Simulation summary

Compound	Symmetry	System	Theory	Remark	Ionization energy [eV]
ordered Sn₀.₅Ge₀.₅Se	#26	sheet, 3 layers	HSEsol	doubtful	5.26